compound	symmetry	case	theory	remark	result	experiment
tetragonal Cu2 Ge1 La1 Si1	I4mm	-	r2SCAN meta-GGA	-	lowest optical phonon at the zone centre (negative if imaginary) 75.23 cm⁻¹	-
rhombohedral Mg$_2$Sn$_3$S$_5$ (magnesium tin sulfide)	R$\bar{3}$m	-	PET-OMat-S (machine-learned potential)	without LO-TO splitting	highest zone-center phonon 328 cm⁻¹	-
Al5N2P2As	R3m	-	DFT (PBEsol)	without LO-TO splitting	highest zone-center phonon 698 cm⁻¹	-
Ta4AuSiC2	P-6m2	-	PET-MAD-S 1.6 (machine-learned potential)	-	bulk modulus 210 GPa	-
trigonal Cd$_5$HgTe$_6$ (cadmium mercury telluride)	P31m	-	SevenNet-l3i5 (machine-learned potential)	-	formation energy -0.42 eV per atom	-
4H-zinc(II) sulfide	-	+1% uniaxial strain along [0001]	DFT-LDA	-	computed smallest direct gap 2.136 eV	unstrained ZnS (4H, P63mc): band gap = 3.85 eV
tetragonal InAl$_2$N$_3$ (indium aluminum nitride)	I$\bar{4}$m2	+0.5% biaxial strain in the (001) plane	TASK	-	computed band gap 2.77 eV	-
orthorhombic Sr$_2$CuPdCl$_8$ (strontium copper palladium chloride)	Fmmm	-	LDA+U	not the ground state	largest spin moment on one atom 0.536 μB	-